{"compound": "MgCdS2", "space_group": "Cm", "method": "DFT (r2SCAN)", "rms vibrational amplitude of magnesium along a single axis at T = 298 K [angstrom]": 0.118, "rms vibrational amplitude of cadmium along a single axis at T = 298 K [angstrom]": 0.129, "rms vibrational amplitude of sulfur along a single axis at T = 298 K [angstrom]": 0.113}
{"compound": "Rb2MoO2F4", "space_group": "Ama2", "system": "V on Mo's site", "method": "r²SCAN with HSE06 band edges", "ε(1+/0) − E_v [eV]": 1.97}
{"compound": "TlTi2Br6", "space_group": "C2/m", "method": "r²SCAN+U+rVV10 shifted to the HSE06 gap", "photovoltaic efficiency limit of a 0.5 μm film from direct optical transitions [%]": 17.6}
{"compound": "CCrTi", "space_group": "P-62m, #189", "method": "r²SCAN + SOC", "m_L(Cr) with spins along the a direction [μ_B]": -0.006}
{"compound": "AuLaSb2", "space_group": "P4/nmm, #129", "method": "DFT-LDA", "longitudinal sound speed [km s⁻¹]": 3.57, "transverse sound velocity v_t [km s⁻¹]": 1.86, "Debye temperature [K]": 211}
{"compound": "CaIr2TaV", "space_group": "I-4m2, #119", "system": "193Ir Mössbauer parameters", "method": "DFT (r2SCAN)", "quadrupole splitting (QS) at the Ir site [mm/s]": -4.02, "V_zz at the Ir nucleus [×10²¹ V/m²]": -26.0, "η_Q(Ir)": 0.00}
{"compound": "Au6MgZn8", "space_group": "R-3, #148", "system": "197Au Mössbauer parameters", "method": "DFT (r2SCAN)", "quadrupole splitting (QS) at the Au site [mm/s]": -1.10, "V_zz at the Au nucleus [×10²¹ V/m²]": -10.2, "η_Q(Au)": 0.33}
{"compound": "tantalum nitride (10-10) (P-62m) grown on beryllium fluoride (10-10)", "method": "r²SCAN+rVV10", "d_min (film–substrate) [angstrom]": 1.66}
{"compound": "Ir2S3 (diiridium trisulfide)", "space_group": "R-3c, #167", "system": "193Ir Mössbauer parameters", "method": "DFT (r2SCAN)", "quadrupole splitting (QS) at the Ir site [mm/s]": 0.54, "V_zz at the Ir nucleus [×10²¹ V/m²]": 3.48, "η_Q(Ir)": 0.00}
{"compound": "amorphous HfSiO4", "system": "interstitial Ag, mean over sites", "method": "hybrid DFT (HSE06)", "remark": "this method failed its lab check; a learned potential made the glass", "ε(1+/0) − E_v [eV]": 4.71, "E_c − ε(1+/0) [eV]": 1.23, "ε(0/1−) − E_v [eV]": 4.25, "E_c − ε(0/1−) [eV]": 1.69, "ε(1+/1−) − E_v [eV]": 4.48, "E_c − ε(1+/1−) [eV]": 1.46}
{"compound": "HfMo2(110) grown on hafnium oxide (010) (Pbca)", "method": "r²SCAN+rVV10", "interface dipole [eV]": -0.22}
{"compound": "amorphous Fe71B18Zr11", "method": "DFT (r2SCAN)", "remark": "a learned potential made the glass; the density missed its lab check", "mean coordination by solid-angle shells": 12.045, "mean bond length by solid-angle shells [Å]": 2.558}
{"compound": "Cr2IrRh6", "space_group": "C2/m, #12", "method": "DFT (r2SCAN)", "magnitude of e²qQ/h at the Ir site [MHz]": 142, "highest zero-field quadrupole resonance frequency of the Ir nuclei [MHz]": 71.3}
{"compound": "Sr2NbN3", "space_group": "C2/c", "system": "V on Nb's site, in the growth that favours it most", "method": "r²SCAN with HSE06 band edges", "formation energy (E_F = E_g/2) [eV]": 0.18}
{"compound": "Au2Cs2PaTe4", "space_group": "C2/m, #12", "method": "r²SCAN+rVV10 shifted to the HSE06 gap", "birefringence at a wavelength of 589 nm": 0.971}
{"compound": "Mn3As", "space_group": "I4/mmm", "method": "DFT (r2SCAN)", "mean Bader basin volume V_Bader of Mn [Å³]": 12.4, "mean Bader basin volume V_Bader of As [Å³]": 19.1}
{"compound": "Cl as an interstitial at the interface of NiSi(010) on Si(001)", "system": "1.69×10¹⁴ per cm²", "method": "hybrid DFT (HSE06)", "remark": "another sort of site lies lower; a lone dopant may differ; an idealized interface; the same calculation in r2SCAN failed its lab check", "energy difference, interstitial in the Si interior minus principal interface site [eV]": 2.01, "energy difference ΔE (substitutional site in the 2nd Si atomic plane minus main interfacial site) [eV]": 0.05, "energy difference, bulk interstitial in NiSi minus principal interface site [eV]": 3.85}
{"compound": "FeIrPtRh", "space_group": "Pmmm, #47", "system": "193Ir Mössbauer parameters", "method": "DFT (r2SCAN)", "quadrupole splitting (QS) at the Ir site [mm/s]": -0.95, "V_zz at the Ir nucleus [×10²¹ V/m²]": -5.83, "η_Q(Ir)": 0.59}
{"compound": "CoNi", "space_group": "Pmmn, #59", "method": "r²SCAN + SOC", "MCA constant [MJ/m³]": 0.087, "magnetocrystalline energy [meV per magnetic atom]": 0.0057, "measured": "Co0.5Ni0.5 (alloy, Fm-3m): magnetic anisotropy constant = -0.0108 MJ/m³ (293 K, K1; composition in %)"}
{"compound": "Ag2AuMg8", "space_group": "C2/m, #12", "method": "DFT (r2SCAN)", "stiffness matrix element C55 [GPa]": 17.8, "stiffness matrix element C35 [GPa]": 6.2}
{"compound": "ZnTiF6", "space_group": "R-3", "system": "Al on Ti's site, in the growth that favours it most", "method": "r²SCAN with HSE06 band edges", "remark": "further charges may be stable", "E_form at the VBM (q = 0) [eV]": 1.35, "E_form at the VBM (q = -1) [eV]": 3.69}
{"compound": "Ba3Ga2Mg2", "space_group": "Pbcm, #57", "method": "DFT (r2SCAN)", "V_zz at the Mg nucleus [×10²¹ V/m²]": 2.01, "η_Q(Mg)": 0.49, "magnitude of e²qQ/h at the Mg site [MHz]": 9.66, "highest zero-field quadrupole resonance frequency of the Mg nuclei [MHz]": 2.78}
{"compound": "AuGe2P4Si", "space_group": "Fmm2, #42", "method": "DFT (r2SCAN)", "V_zz at the Au nucleus [×10²¹ V/m²]": -7.98, "η_Q(Au)": 0.63, "magnitude of e²qQ/h at the Au site [MHz]": 106, "highest zero-field quadrupole resonance frequency of the Au nuclei [MHz]": 56.1}
{"compound": "tetradymite (Bi2STe2)", "system": "S-on-Bi antisite defect (S_Bi)", "method": "hybrid DFT (HSE06)", "ε(1+/0) − E_v [eV]": 0.28, "E_c − ε(1+/0) [eV]": 0.50, "ε(0/1−) − E_v [eV]": 0.32, "E_c − ε(0/1−) [eV]": 0.46}
{"compound": "Nb2O13Se4", "space_group": "Pc, #7", "system": "substitutional Ta impurity at the Nb site (Ta_Nb), Wyck. 2a, frac. coords. 0.35 0.49 0.89, most defect-favoring growth limit", "method": "r²SCAN with HSE06 band edges", "E_form at the VBM (q = 0) [eV]": 0.19}
{"compound": "Al0.625In0.375N/gallium nitride interface, coherently strained to (0001)-oriented ZnO", "method": "HSE06 + SOC", "remark": "this method failed a lab check: barrier for holes", "valence band offset E_v(Al0.625In0.375N) − E_v(GaN) [eV]": -0.199}
{"compound": "Sr4Nb2O9", "space_group": "P63/m", "system": "electrons", "method": "HSE06 + SOC", "(S²σ/τ)_max at T = 900 K [×10¹⁰ W/(m K² s)]": 8.6}
{"compound": "Co3Ir3Ta2", "space_group": "Pmmm, #47", "method": "r²SCAN + SOC", "MCA constant [MJ/m³]": 1.12, "magnetocrystalline energy [meV per magnetic atom]": 0.25}
{"compound": "NbO2I", "space_group": "Pnma", "system": "electrons", "method": "HSE06 + SOC", "peak τ-scaled power factor σS²/τ at 300 K under the constraint abs(S) ≥ 100 μV K⁻¹ [×10¹⁰ W/(m K² s)]": 5.6}
{"compound": "LiNbO3-type ZnSnO3", "space_group": "R3c", "system": "Cr on Sn's site, in the growth that favours it most", "method": "r²SCAN with HSE06 band edges", "E_form at the VBM (q = +1) [eV]": -0.28, "E_form at the VBM (q = 0) [eV]": 1.20}
{"compound": "bismuth telluride (0001)/Ag5SbS4(010) interface", "method": "r²SCAN+rVV10 with HSE06 band edges", "valence band offset E_v(Bi2Te3) − E_v(Ag5SbS4) [eV]": 0.69, "conduction band offset E_c(Bi2Te3) − E_c(Ag5SbS4) [eV]": -0.70}
{"compound": "2D heterostructure zirconium diselenide/BiITe", "method": "r²SCAN+rVV10 with HSE06 band edges", "conduction band offset E_c(ZrSe2) − E_c(BiITe) [eV]": -0.109}